HSE06 predicts that ordered Mo0.25W0.75 (#71) has a computed bandgap energy of 0.00 eV. HSE06 gives L12 Fe3Ga (+1% isotropic strain within the (001) plane) a computed bandgap energy of 0.00 eV. MS-PBEl gives monoclinic AlNbO4 a computed bandgap energy of 3.88 eV. Experimentally, unstrained MoC (NaCl type, Fm-3m) has a band gap of 0 eV (a metal, no gap). PBEsol+DMFT gives γ-MoC (#187) (+1% isotropic strain within the (0001) plane) a computed bandgap energy of 0.00 eV. r2SCAN gives NaTaN2 (#122) a computed bandgap energy of 3.07 eV. DD-PBE0 predicts that YHBrI (P63mc) (at 1 GPa) has a computed bandgap energy of 4.44 eV. In experiments on unstrained Ta (Im-3m), the band gap is 0 eV (a metal, no gap). HSE06 gives bcc Ta ([001] axis strained uniaxially by +2%) a computed bandgap energy of 0.00 eV. DSH predicts that Ga2AlBP4 (#156) has a computed bandgap energy of 1.46 eV.